DFT results

formula  theory  remark  reaction energy (each species adsorbed separately) [eV]
CH₂CO* → CH₂C* + O* on Ir(100)  r²SCAN+rVV10//rev-vdW-DF2  not checked against measurements  0.18